Computed values

According to r²SCAN-D4//ωB97X-D3(BJ), the gas-phase ion-pair formation e⁻ + GeMe3(SMe) → GeMe3⁺ + SMe⁻ + e⁻ (remark: not checked against measurements) has a thermodynamic threshold energy at 0 K of 7.90 eV.
At the LAK level, CsCl-type RhMg [Pm-3m] (remark: not checked against measurements) shows a ρ₀λ product (constant mean free path approximation) of 7.73 ×10⁻¹⁶ Ω m².
According to transition-state theory on optB88-vdW//r²SCAN+rVV10, the reaction O-H* + Hf(NEtMe)4 → O-Hf(NEtMe)3* + HNEtMe (Hf(NEtMe)4 = tetrakis(ethylmethylamido)hafnium) on OH/NH-covered β-Si3N4(0001), with 6.0 OH nm⁻² and 6.0 NH nm⁻² (1.50 nm² periodic slab, gas held at 10 Pa) (remark: r2SCAN+rVV10 missed its lab check on sticking probabilities; an upper limit; no saddle was found; the slab has a lower form) has a base-10 logarithm of the reactive sticking coefficient, 250 °C of 0.0.
At the LAK on r²SCAN geometries level, an In atom (neighbours O at 2.07, 2.11, 2.11, 2.14 and 2.44 Å; nearest metal Zn at 2.93 Å; 4.7 Å from the defect) at an O vacancy (charge +1; the missing O was bonded to 2 In and 1 Zn; nearest metals Zn at 1.8 Å, In at 2.2 Å, In at 2.3 Å, Zn at 3.2 Å and Zn at 3.3 Å) in amorphous In-Zn oxide (In:Zn = 1:3) (remark: a learned potential made the glass; it may ionize in a larger cell; this form is never the stable one in HSE06) shows an integrated s spin density within the atom's PAW sphere of 0.006 electrons, an α minus β p-electron population in the atom's PAW sphere of 0.004 electrons and a nd↑ − nd↓ in the atom's PAW sphere of 0.000 electrons.